Computed values

(001)-oriented polar orthorhombic HfO2 (space group Pca2_1) between short-circuited (110)-oriented molybdenum electrodes (8 cation monolayers, bcc Mo strained onto the film, atomically abrupt single-domain film, P referred to the centrosymmetric cubic fluorite structure, at the upper interface 1/2 O removed and 1/2 N added per outermost cation, P pointing to the upper interface) was studied in TASK on r²SCAN+rVV10 geometries (remark: not checked against measurements), where its out-of-plane electric field E_film (negative if opposed to the polarization P) equals -2.0 MV/cm.

Within RPBE on r²SCAN+rVV10 geometries, (001)-oriented polar orthorhombic ZrO2 (space group Pca2_1) between short-circuited (110)-oriented molybdenum electrodes (8 cation planes thick, bcc Mo strained to fit the film, abrupt single-domain model, polarization counted from cubic fluorite, with 1/2 O added for each outermost cation at its top interface, polarized toward the top interface) (remark: not checked against measurements) is found to have an out-of-plane electric field E_film (negative if opposed to the polarization P) of -0.1 MV/cm.

a wurtzite Al0.67Sc0.33N(0001) film sandwiched between two Mo(110) electrodes under short-circuit boundary conditions (8 cation planes thick, ordered alloy with zigzag chains of the rarer cation, bcc Mo strained to fit the film, abrupt single-domain model, with Pt in place of the metal of the electrode's first plane at its top interface, polarized toward the top interface) was studied in RPBE on r²SCAN+rVV10 geometries (remark: not checked against measurements; an electrode reconstructed), where its out-of-plane electric field E_film (negative if opposed to the polarization P) equals 3.1 MV/cm.

the short-circuited NbN(111)/wz-Al0.86B0.14N(0001)/NbN(111) heterostructure with each electrode terminated by its Nb plane (rock-salt NbN contacts strained to fit a film 8 cation layers thick, ordered alloy with the less common cation in zigzag chains, single polarization domain) was studied in RPBE on r²SCAN+rVV10 geometries (remark: not checked against measurements; an electrode reconstructed; an interface reacted), where its out-of-plane electric field E_film (negative if opposed to the polarization P) equals 2.4 MV/cm.

Within LDA on r²SCAN+rVV10 geometries, a wurtzite Al0.67Sc0.33N(0001) film sandwiched between two Pt(111) electrodes under short-circuit boundary conditions (8 cation planes, ordered alloy with zigzag chains of the minority cation, fcc Pt strained to the film, abrupt single-domain model, first metal plane of the top electrode replaced by Ti, polarization pointing away from the top interface) (remark: not checked against measurements; an electrode reconstructed) is found to have an out-of-plane electric field E_film (negative if opposed to the polarization P) of 8.5 MV/cm.

Within LDA on r²SCAN+rVV10 geometries, (001)-oriented polar orthorhombic Hf0.5Zr0.5O2 (space group Pca2_1) between short-circuited (110)-oriented tungsten electrodes (8 cation planes thick, ordered alloy, bcc W strained to fit the film, single domain, polarization counted from cubic fluorite, with Si in place of all the outermost cations at its top interface, polarized toward the top interface) (remark: not checked against measurements) is found to have an out-of-plane electric field E_film (negative if opposed to the polarization P) of -0.7 MV/cm.

Within TASK on r²SCAN+rVV10 geometries, a slab of Pca2_1 Hf0.5Zr0.5O2(111) in contact on both sides with the (111) surface of short-circuited platinum electrodes (tFE = 8 cation layers, ordered alloy, Pt (FCC) strained to match the FE, single domain, abrupt metal/FE interfaces, P = 0 for cubic fluorite) (remark: not checked against measurements; an electrode reconstructed) is found to have an out-of-plane electric field E_film (negative if opposed to the polarization P) of -0.2 MV/cm.

Within r²SCAN+rVV10, (001)-oriented polar orthorhombic Hf0.5Zr0.5O2 (space group Pca2_1) between short-circuited (110)-oriented molybdenum electrodes (8 cation planes thick, ordered alloy, bcc Mo strained to fit the film, abrupt single-domain model, polarization counted from cubic fluorite, with 1/2 O removed and 1/2 F added for each outermost cation at its top interface, polarized toward the top interface) (remark: not checked against measurements) is found to have an out-of-plane electric field E_film (negative if opposed to the polarization P) of 0.3 MV/cm.

Within r²SCAN+rVV10, a zero-bias junction of FE ZrO2(001) (Pca2_1) with Ti-terminated TiN(111) on both sides (8 cation planes thick, rock-salt TiN strained to fit the film, abrupt single-domain model, polarization counted from cubic fluorite, with 1/2 O added and 1/2 H added for each outermost cation at its top interface, polarized toward the top interface) (remark: not checked against measurements) is found to have an out-of-plane electric field E_film (negative if opposed to the polarization P) of -1.1 MV/cm.

a zero-bias junction of FE Hf0.5Zr0.5O2(001) (Pca2_1) with N-terminated TiN(111) on both sides (ordered-alloy film 8 cation planes thick, rock-salt TiN strained to match it, abrupt single-domain model, polarization from the cubic fluorite reference, 1/2 fewer O per outermost cation at the top interface, P pointing toward the top interface) was studied in LDA on r²SCAN+rVV10 geometries (remark: not checked against measurements; an electrode reconstructed), where its out-of-plane electric field E_film (negative if opposed to the polarization P) equals 1.1 MV/cm.

the short-circuited TiC(111)/wz-ZnO(0001)/TiC(111) heterostructure with each electrode terminated by its Ti plane (8 cation layers thick, rock-salt TiC strained to match the film, single domain) was studied in r²SCAN+rVV10 (remark: not checked against measurements; the electrode is strained by up to 5.7%; an interface reacted; sensitive to the k-mesh; a band edge is near the Fermi level in r2SCAN+rVV10, so carriers may spill into the film), where its out-of-plane electric field E_film (negative if opposed to the polarization P) equals 9.2 MV/cm.

the short-circuited TiN(111)/wz-Al0.67Sc0.33N(0001)/TiN(111) heterostructure with each electrode terminated by its Ti plane (8 cation planes thick, ordered alloy with zigzag chains of the rarer cation, rock-salt TiN strained to fit the film, single domain, with Y in place of all the outermost cations at its top interface, polarized toward the top interface) was studied in RPBE on r²SCAN+rVV10 geometries (remark: not checked against measurements; the electrode is strained by up to 5.6%; an interface reacted), where its out-of-plane electric field E_film (negative if opposed to the polarization P) equals 1.6 MV/cm.

ferroelectric orthorhombic (Pca2_1) Hf0.5Zr0.5O2(001) sandwiched between RuAl(110) electrodes under short-circuit conditions (8 cation monolayers, ordered alloy, CsCl-type RuAl adapted to the film's in-plane lattice, sharp single-domain model, polarization taken relative to cubic fluorite, top interface with 1/2 additional H per outermost cation, polarization pointing from the bottom interface toward the top) was studied in LDA on r²SCAN+rVV10 geometries (remark: not checked against measurements), where its out-of-plane electric field E_film (negative if opposed to the polarization P) equals 1.6 MV/cm.

Within LDA on r²SCAN+rVV10 geometries, a shorted capacitor of wurtzite Al0.67Sc0.33N (0001) between Ru(0001) electrodes (8 cation planes thick, ordered alloy with zigzag chains of the rarer cation, hcp Ru strained to fit the film, abrupt single-domain model, with 1/3 N removed for each outermost cation at its top interface, polarized toward the top interface) (remark: not checked against measurements) is found to have an out-of-plane electric field E_film (negative if opposed to the polarization P) of -2.8 MV/cm.

a wurtzite AlN(0001) film sandwiched between two Pt(111) electrodes under short-circuit boundary conditions (8 cation planes thick, fcc Pt strained to fit the film, abrupt single-domain model, with 1 N added for each outermost cation at its top interface, polarized away from the top interface) was studied in LDA on r²SCAN+rVV10 geometries (remark: not checked against measurements; an electrode reconstructed), where its out-of-plane electric field E_film (negative if opposed to the polarization P) equals -2.8 MV/cm.

Within TASK on r²SCAN+rVV10 geometries, a short-circuited metal-insulator-metal stack of Ir(110), tetragonal P42/nmc HfO2(100) and Ir(110) (8 cation planes, film clamped to the polar phase's lattice, pseudocubic indices, fourfold axis in-plane along the polar phase's long axis, fcc Ir strained to the film, abrupt single-domain model) (remark: not checked against measurements) is found to have a magnitude of the out-of-plane electric field in the film of 0.2 MV/cm.